Simulation summary

When the band of the symmetric Si-H stretch of SiH3 bonded to Ge (one mode per cell) at the reacting site after the step SiH3Cl(g) → SiH3* + Cl* (at the two atoms of one dimer (bare Ge and bare Ge)) on otherwise H-covered Si(001)-2×1 (2.4 nm² cell) is calculated with DFT (PBEsol) (remark: the product may have lower forms), the d_avg of the bonds involved in the stretching mode is 1.498 Å. We ran r2SCAN+rVV10 on the band of the Mo-N stretch of N bonded to C and Mo (mixed with the rock of CH3 bonded to C; C-N stretch of N bonded to C and Mo; one mode per cell) at the reacting site after the step O-H* + Mo(NtBu)2(NMe2)2 → O-Mo(NtBu)2(NMe2)* + HNMe2 on α-cristobalite SiO2(101) with 4.9 single silanols per nm² (1.6 nm² cell) (remark: the product may have lower forms) and found that its d_avg of the bonds involved in the stretching mode is 1.775 Å, its Cartesian spring constant between the bonded atoms along the internuclear axis is 33.9 eV/Å² and its relative contribution of the named vibration to the band is 46 %.